Calculated properties

amorphous In-Zn oxide (In:Zn = 2:1), In atom (bonded to 6 O and 1 H; to 6 O without the defect; 2.37 Å from the defect) at interstitial H (charge -1; as H on metal; nearest metals In at 1.8 Å, In at 2.1 Å, In at 2.4 Å, Zn at 3.0 Å and Zn at 3.1 Å) by HSE06 on r2SCAN geometries (remark: such values missed their lab check, which had only other elements; a learned potential made the glass; usually not the lowest form at this charge; the sign means little, as η is near 1) => ¹¹⁵In NQCC (C_Q) -156 MHz
Pd_2 cluster on the clean RuO2(110) surface, lowest form found, unreacted with the surface by RPBE (remark: the same calculation in r2SCAN+rVV10 missed its lab check; the slab's magnetism may be an artefact; this method wrongly makes the bulk metal magnetic) => E/atom above the bulk metal 1.25 eV
the second intermediate in the aqueous cleavage of the Si-N bond of Si(NH2)F2-NHSiH3 (a cluster model of silicon nitride) by H2PO4⁻, 3 further explicit waters, etchant at 1 mol/L, associative path; at this point: adduct by B3LYP-D4/C-PCM => Si–N(leaving group) distance 1.763 Å
TiSi in Pnma, dissolved Ge, rich limits set by the pure elements or spontaneous vacancies, ignoring other compounds by r2SCAN (remark: this method missed its lab check) => activation energy for Si-vacancy-mediated diffusion at equilibrium under Ti-rich conditions, referenced to the most stable site 4.17 eV, activation energy for Si-vacancy-mediated diffusion at equilibrium under Si-rich conditions, referenced to the most stable site 5.78 eV
C in Fd-3m, substitutional Ir dopant (Ir(C)), charge -1 by PBEsol (remark: from a small supercell, whose images affect the defect strongly) => minimum iridium–carbon separation r_min 1.82 Å, iridium–carbon separation for the 2nd through 4th closest neighboring carbon atoms 1.86 Å
hydroxyl-terminated hexagonal La2O3(0001) with a surface OH density of 10.0 nm⁻², surface O atom (bonded to 5 La; 3.3 Å below the adsorbate-free surface's top heavy atom) beside the adsorbed product of the step O-Zr(NEtMe)3* + H2O → O-Zr(NEtMe)2(OH)* + HNEtMe (earlier: Zr(NEtMe)4 binds at O-H and loses NEtMe as HNEtMe), coverage 0.83 per nm² by r2SCAN+rVV10 (remark: one of several forms of this termination; the surface is metastable, as it has a lower form; the product may have lower forms) => min. O-La bond distance 2.42 Å, longest O–La bond length 2.93 Å
gaseous LaH(iPr)2, name: hydridodiisopropyllanthanum by ωB97M-V//ωB97X-D3(BJ) (remark: not checked against measurements) => IP_vert 7.21 eV, adiabatic ionization potential 6.44 eV, vertical electron affinity EA_v 0.05 eV, AEA (anion rearranges) 0.27 eV, vertical detachment energy (VDE) of the structurally rearranged anion 0.48 eV
bare (100)-oriented germanium surface with asymmetric dimers in a primitive (2×2) pattern, surface Ge atom (bonded to 3 Ge, and to Sn of the adsorbate; 0.8 Å below the adsorbate-free surface's top heavy atom) beside the adsorbed product of the step Sn(NMe2)4 → Sn(NMe2)3* + NMe2*, coverage 0.78 per nm² by PBEsol ΔSCF on r2SCAN+rVV10 geometries (remark: its lab check passed, but had no case like this; a 3p hole stands in for the 3d one; the product may have lower forms) => Ge 3d5/2 core-level binding energy (CLBE, from the surface's pre-adsorption vacuum level, aligned to one measured peak) 34.21 eV, Ge 3d5/2 chemical shift referenced to the substrate's own Ge 3d5/2 line 0.39 eV